DFT (r2SCAN) predicts that a Zn atom (neighbours O at 1.91, 1.92, 2.06 and 2.29 Å; nearest metal Ga at 2.95 Å; 4.7 Å from the defect) at an O vacancy (charge +1; the missing O was bonded to 1 Ga and 3 Zn; nearest metals Ga at 1.8 Å, Zn at 1.9 Å, Zn at 2.3 Å, Zn at 2.7 Å and Zn at 3.0 Å) in amorphous In-Ga-Zn oxide (In:Ga:Zn = 1:3:6) (remark: not checked against measurements; a learned potential made the glass; the isotropic part lacks core polarization; this form is never the stable one in HSE06) has an isotropic ⁶⁷Zn hyperfine coupling constant of 15.1 MHz, a ⁶⁷Zn HFC tensor principal value of least magnitude of 14.5 MHz, a principal value of A(⁶⁷Zn) with the second-largest magnitude of 14.8 MHz and a largest-magnitude principal value of the ⁶⁷Zn hyperfine tensor of 15.9 MHz. DFT (r2SCAN) predicts that a Zn atom (neighbours O at 2.02, 2.02, 2.08, 2.10 and 2.12 Å; nearest metal Ga at 2.90 Å; 4.94 Å from the defect) at an O vacancy (charge +1; the missing O was bonded to 2 Ga and 1 Zn; nearest metals Ga at 1.6 Å, Ga at 1.8 Å, Zn at 2.5 Å, Ga at 3.0 Å and Zn at 3.3 Å) in amorphous gallium zinc oxide with an atomic Ga:Zn ratio of 1:1 (remark: not checked against measurements; a learned potential made the glass; the isotropic part lacks core polarization; this form is never the stable one in HSE06) has an isotropic ⁶⁷Zn hyperfine coupling constant of 9.0 MHz, a ⁶⁷Zn HFC tensor principal value of least magnitude of 7.8 MHz, a principal value of A(⁶⁷Zn) with the second-largest magnitude of 8.6 MHz and a largest-magnitude principal value of the ⁶⁷Zn hyperfine tensor of 10.5 MHz. LAK on r2SCAN geometries predicts that a Zn atom (neighbours O at 1.92, 2.00, 2.01 and 2.05 Å; nearest metal Ga at 2.99 Å; 2.05 Å from the defect) at an O vacancy holding one H (charge 0; as H on metal; the missing O was bonded to 1 Ga and 3 Zn; nearest metals Zn at 1.7 Å, Ga at 1.8 Å, Zn at 2.0 Å, In at 3.2 Å and Ga at 3.5 Å) in amorphous In-Ga-Zn-O (In:Ga:Zn = 3:2:1) (remark: not checked against measurements; a learned potential made the glass; the isotropic part lacks core polarization; this form is never the stable one in HSE06) has an isotropic ⁶⁷Zn hyperfine coupling constant of -10.4 MHz, a ⁶⁷Zn HFC tensor principal value of least magnitude of -9.5 MHz, a principal value of A(⁶⁷Zn) with the second-largest magnitude of -9.8 MHz and a largest-magnitude principal value of the ⁶⁷Zn hyperfine tensor of -11.8 MHz. DFT (r2SCAN) predicts that a Zn atom (neighbours O at 1.98, 2.03, 2.05, 2.12 and 2.27 Å; H at 1.72 Å; nearest metal Zn at 2.73 Å; 1.72 Å from the defect) at interstitial H (charge 0; as H on metal; nearest metals Zn at 1.7 Å, Ga at 1.9 Å, Ga at 2.7 Å, Zn at 2.9 Å and Ga at 2.9 Å) in amorphous gallium zinc oxide with an atomic Ga:Zn ratio of 1:2 (remark: a learned potential made the glass; the structure isn't a minimum in HSE06; the isotropic part lacks core polarization; this form is never the stable one in HSE06) has an isotropic ⁶⁷Zn hyperfine coupling constant of -37.9 MHz, a ⁶⁷Zn HFC tensor principal value of least magnitude of -21.3 MHz, a principal value of A(⁶⁷Zn) with the second-largest magnitude of -40.6 MHz and a largest-magnitude principal value of the ⁶⁷Zn hyperfine tensor of -51.8 MHz. DFT (r2SCAN) gives a Zn atom (neighbours O at 1.92, 2.01, 2.04 and 2.05 Å; nearest metal Ga at 2.81 Å; 2.71 Å from the defect) at an O vacancy holding one H (charge 0; as H on metal; the missing O was bonded to 1 Ga and 2 Zn; nearest metals Zn at 1.8 Å, Zn at 2.1 Å, Zn at 2.7 Å, Zn at 2.8 Å and Ga at 2.8 Å) in amorphous Ga-Zn oxide (Ga:Zn = 1:5) (remark: not checked against measurements; a learned potential made the glass; the structure isn't a minimum in HSE06; the isotropic part lacks core polarization; this form is never the stable one in HSE06) an isotropic ⁶⁷Zn hyperfine coupling constant of 11.1 MHz, a ⁶⁷Zn HFC tensor principal value of least magnitude of 10.1 MHz, a principal value of A(⁶⁷Zn) with the second-largest magnitude of 11.2 MHz and a largest-magnitude principal value of the ⁶⁷Zn hyperfine tensor of 12.1 MHz. LAK on r2SCAN geometries gives a Zn atom (neighbours O at 1.94, 1.98, 2.02 and 2.06 Å; nearest metal Zn at 2.64 Å; 3.96 Å from the defect) at an O vacancy holding two H (charge +1; as two H on metals; the missing O was bonded to 1 In and 3 Zn; nearest metals In at 1.9 Å, Zn at 2.1 Å, Zn at 2.2 Å, Zn at 2.4 Å and In at 3.3 Å) in amorphous indium zinc oxide with an atomic In:Zn ratio of 1:3 (remark: a learned potential made the glass; the structure isn't a minimum in HSE06; the isotropic part lacks core polarization; this form is never the stable one in HSE06) an isotropic ⁶⁷Zn hyperfine coupling constant of -14.5 MHz, a ⁶⁷Zn HFC tensor principal value of least magnitude of -11.9 MHz, a principal value of A(⁶⁷Zn) with the second-largest magnitude of -14.6 MHz and a largest-magnitude principal value of the ⁶⁷Zn hyperfine tensor of -17.0 MHz. LAK on r2SCAN geometries predicts that a Zn atom (neighbours O at 1.95, 1.96, 2.00 and 2.14 Å; H at 1.67 Å; nearest metal Zn at 2.82 Å; 1.67 Å from the defect) at interstitial H (charge 0; as H on metal; nearest metals Zn at 1.7 Å, In at 2.2 Å, Zn at 2.4 Å, Zn at 2.6 Å and Zn at 3.2 Å) in amorphous In-Ga-Zn oxide (In:Ga:Zn = 1:1:2) (remark: a learned potential made the glass; the structure isn't a minimum in HSE06; the isotropic part lacks core polarization; this form is never the stable one in HSE06) has an isotropic ⁶⁷Zn hyperfine coupling constant of -48.3 MHz, a ⁶⁷Zn HFC tensor principal value of least magnitude of -30.8 MHz, a principal value of A(⁶⁷Zn) with the second-largest magnitude of -41.2 MHz and a largest-magnitude principal value of the ⁶⁷Zn hyperfine tensor of -72.7 MHz. DFT (r2SCAN) predicts that a Zn atom (neighbours O at 1.97, 1.99, 2.02 and 2.09 Å; nearest metal Ga at 2.92 Å; 3.9 Å from the defect) at an O vacancy (charge +1; the missing O was bonded to 1 In, 1 Ga and 1 Zn; nearest metals Ga at 1.6 Å, Zn at 2.4 Å, In at 3.3 Å, Zn at 3.3 Å and Zn at 3.4 Å) in a-InGaZnO$_{4}$ (low density, 5.24 g/cc) (remark: not checked against measurements; a learned potential made the glass; the isotropic part lacks core polarization; this form is never the stable one in HSE06) has an isotropic ⁶⁷Zn hyperfine coupling constant of 16.0 MHz, a ⁶⁷Zn HFC tensor principal value of least magnitude of 15.4 MHz, a principal value of A(⁶⁷Zn) with the second-largest magnitude of 16.1 MHz and a largest-magnitude principal value of the ⁶⁷Zn hyperfine tensor of 16.7 MHz. DFT (r2SCAN) predicts that a Zn atom (neighbours O at 1.97, 1.99, 2.00 and 2.01 Å; nearest metal Zn at 2.64 Å; 4.08 Å from the defect) at an O vacancy (charge +1; the missing O was bonded to 1 In and 3 Zn; nearest metals In at 1.6 Å, Zn at 2.0 Å, Zn at 2.2 Å, Zn at 2.6 Å and Zn at 3.0 Å) in amorphous In-Ga-Zn-O (In:Ga:Zn = 5:1:6) (remark: not checked against measurements; a learned potential made the glass; the isotropic part lacks core polarization; this form is never the stable one in HSE06) has an isotropic ⁶⁷Zn hyperfine coupling constant of 10.5 MHz, a ⁶⁷Zn HFC tensor principal value of least magnitude of 9.6 MHz, a principal value of A(⁶⁷Zn) with the second-largest magnitude of 10.1 MHz and a largest-magnitude principal value of the ⁶⁷Zn hyperfine tensor of 12.0 MHz. LAK on r2SCAN geometries gives a Zn atom (neighbours O at 1.89, 1.90 and 2.12 Å; nearest metal In at 2.88 Å; 1.79 Å from the defect) at an O vacancy (charge +1; the missing O was bonded to 1 In and 2 Zn; nearest metals Zn at 1.8 Å, In at 2.0 Å, Zn at 2.3 Å, In at 3.1 Å and In at 3.6 Å) in amorphous indium zinc oxide with an atomic In:Zn ratio of 5:1 (remark: not checked against measurements; a learned potential made the glass; it may ionize in a larger cell; the isotropic part lacks core polarization; this form is never the stable one in HSE06) an isotropic ⁶⁷Zn hyperfine coupling constant of 223 MHz, a ⁶⁷Zn HFC tensor principal value of least magnitude of 211 MHz, a principal value of A(⁶⁷Zn) with the second-largest magnitude of 215 MHz and a largest-magnitude principal value of the ⁶⁷Zn hyperfine tensor of 244 MHz. HSE06 on r2SCAN geometries gives a Zn atom (neighbours O at 1.85, 1.86 and 1.92 Å; nearest metal Zn at 3.07 Å; 2.48 Å from the defect) at an O vacancy (charge +1; the missing O was bonded to 1 In and 3 Zn; nearest metals Zn at 1.9 Å, Zn at 2.4 Å, In at 2.4 Å, Zn at 2.5 Å and In at 3.3 Å) in amorphous indium zinc oxide with an atomic In:Zn ratio of 2:1 (remark: not checked against measurements; a learned potential made the glass; the isotropic part lacks core polarization; this form is never the stable one in HSE06) an isotropic ⁶⁷Zn hyperfine coupling constant of 26.2 MHz, a ⁶⁷Zn HFC tensor principal value of least magnitude of 22.0 MHz, a principal value of A(⁶⁷Zn) with the second-largest magnitude of 22.6 MHz and a largest-magnitude principal value of the ⁶⁷Zn hyperfine tensor of 34.1 MHz. DFT (r2SCAN) predicts that a Zn atom (neighbours O at 1.89, 2.00, 2.01 and 2.02 Å; nearest metal Zn at 2.82 Å; 2.85 Å from the defect) at interstitial H (charge 0; as H on metal; nearest metals Zn at 1.7 Å, Zn at 1.7 Å, Zn at 2.5 Å, Zn at 2.9 Å and Zn at 3.0 Å) in amorphous indium zinc oxide with an atomic In:Zn ratio of 1:5 (remark: a learned potential made the glass; the structure isn't a minimum in HSE06; the isotropic part lacks core polarization; this form is never the stable one in HSE06) has an isotropic ⁶⁷Zn hyperfine coupling constant of -7.3 MHz, a ⁶⁷Zn HFC tensor principal value of least magnitude of -6.8 MHz, a principal value of A(⁶⁷Zn) with the second-largest magnitude of -7.2 MHz and a largest-magnitude principal value of the ⁶⁷Zn hyperfine tensor of -8.0 MHz.